1. orthorhombic NiGe (#62), +1.6% [100] uniaxial strain, lateral dimensions fixed: PW91 density of electronic states g(E) within roughly 0.2 eV on either side of the Fermi level 0.275 states/eV per atom
2. ordered Zr₀.₅Hf₀.₅Si (#59): PW91 density of electronic states g(E) within roughly 0.2 eV on either side of the Fermi level 0.408 states/eV per atom
3. Nb₂Zr₂TiN₅ (#166): WC (remark: doubtful: the k-mesh, or the interpolation on it, may be too coarse) density of electronic states g(E) within roughly 0.2 eV on either side of the Fermi level 0.358 states/eV per atom
4. rock salt TaC: AM05 density of electronic states g(E) within roughly 0.2 eV on either side of the Fermi level 0.311 states/eV per atom, average Fermi velocity 9.659 10⁵ m/s, VRH shear modulus G 233.7 GPa, Young's modulus (Voigt–Reuss–Hill average) 572.6 GPa, C11 791.5 GPa, C12 124.7 GPa [lab value: shear modulus = 221 GPa, Young's modulus = 537 GPa (face-centered cubic), C11 = 550 GPa (B1, single crystal, neutron data), C12 = 150 GPa (B1, single crystal, neutron data)]
5. ordered W₀.₅Mo₀.₅ (#65), +1% (010) biaxial strain: PW91 density of electronic states g(E) within roughly 0.2 eV on either side of the Fermi level 0.554 states/eV per atom, average Fermi velocity 7.575 10⁵ m/s
6. MnRu₄ (#166), in the unit cell of MnFe₄: PBEsol density of electronic states g(E) within roughly 0.2 eV on either side of the Fermi level 0.800 states/eV per atom
7. Y₂MnFeO₆ (#187), at 16 gigapascals: PBEsol (remark: not the ground state) density of electronic states g(E) within roughly 0.2 eV on either side of the Fermi level 0.442 states/eV per atom, near-EF spin polarization -56.52 %, largest single-site spin moment (m_max) 2.945 Bohr magnetons
8. GaBSb₂ (#160): PBE density of electronic states g(E) within roughly 0.2 eV on either side of the Fermi level 0.051 states/eV per atom
9. W₂MoCrN₄ (#156): PBE (remark: doubtful) density of electronic states g(E) within roughly 0.2 eV on either side of the Fermi level 0.469 states/eV per atom
10. WGe₂ (#180): r²SCAN density of electronic states g(E) within roughly 0.2 eV on either side of the Fermi level 0.244 states/eV per atom, VRH shear modulus G 109.0 GPa, Young's modulus (Voigt–Reuss–Hill average) 274.2 GPa, C11 317.5 GPa, C12 83.28 GPa, C13 134.6 GPa
11. AuCrTe₂ (#164): PBE density of electronic states g(E) within roughly 0.2 eV on either side of the Fermi level 0.356 states/eV per atom, average Fermi velocity 5.176 10⁵ m/s, near-EF spin polarization 28.51 %, largest single-site spin moment (m_max) 3.218 Bohr magnetons
12. HfTiSi2 (Pmn21): PBE density of electronic states g(E) within roughly 0.2 eV on either side of the Fermi level 0.285 states/eV per atom